Simulation summary

We ran r2SCAN+rVV10 on the band of the bend of OH bonded to two Al (mixed with the rock of CH3 bonded to Si; the lower in wavenumber of 2 such; 2 modes per cell) at the reacting site before the step O-H* + O-SiMe2(NMe2)* → (O)2SiMe2* + HNMe2 (earlier: SiMe2(NMe2)2 binds at O-H and loses NMe2 as HNMe2) on hydroxylated α-Al2O3(0001) (15.3 bridging OH/nm²) (slab model with a cell area of 1.4 nm²) (remark: not checked against measurements) and found that its infrared intensity (per cell, field normal to the surface) is 16 km/mol.